DFT results

We ran PBEsol on CsNpAgS3 (Cmcm) and found that its total magnetic moment per atom is 0.5 μB per atom.

When AlNi7 (No. 10) is calculated with r²SCAN, the average of the 12 shortest interatomic distances from the Ni site is 2.483 Å.

We ran PBEsol on Ir3Co4Ni (No. 99) and found that its atomic volume is 12 Å^3/atom.

When Hf5Mn4Fe (No. 123) is calculated with PBEsol (remark: without LO-TO splitting), the maximum zone-center phonon frequency (no LO-TO splitting) is 230 cm^-1.

We ran r²SCAN on Lu2ScAgO6 (No. 2) (remark: doubtful) and found that its harmonic average of the effective mass of holes over crystal directions is 1.458 m_0.

When SrGeBr6 (R-3m) is calculated with r²SCAN, the ΔE_f is -1.3 eV per atom.

We ran HSE06+D3 on CdClI (No. 11) (uniaxially strained by +3.6% along [001], zero transverse strain) and found that its calculated smallest valence-to-conduction band gap at the same k-point is 3.359 eV, its strain-induced change in total energy is 4.631 meV/atom and its applied uniaxial stress (σ > 0 for tension) is 1.405 GPa.

When zircon-type ScVO4 (uniaxially strained by -3.6% along [001], zero transverse strain) is calculated with vdW-DF3-opt2, the strain-induced change in total energy is 16.38 meV/atom and the applied uniaxial stress (σ > 0 for tension) is -12.74 GPa.